* a-HfO2 with an OH site density of 6.7 sites/nm², reaction O-[C3H9Si]* + GaCl3 → O-GaCl2* + [C3H9Si]Cl at a full inhibitor layer of (dimethylamino)trimethylsilane (bound by SiMe3(NMe2) + H* → SiC3H9* + C2H7N; 2.5 per nm²), 1.19 nm² cell: HSE06-D3(BJ)//r2SCAN+rVV10 (remark: not checked against measurements; one patch of a glass that a learned potential made) transition-state energy (relative to the separated reactants) -0.04 eV, activation barrier (from the adsorbed state) 2.03 eV, reaction energy (from the separated reactants to the adsorbed products) -1.54 eV, reaction energy (from the separated reactants to the separated products) -1.10 eV